Computed values

Q: What does DD-PBE0 on HSE06 geometries give for Ge on Al's site next to Y on Al's site in wurtzite AlN (space group P63mc) (charge 0, spin 1/2, about C1 symmetry, nucleus: N with 2 Al at 1.83 to 1.84 Å, 1 Ge at 1.91 Å and 1 Y at 2.19 Å, 1.91 Å from the atom with the most spin) (remark: this charge is never the stable one; the sign means little, as η is near 1)?
A: The ¹⁴N NQCC is -2.07 MHz.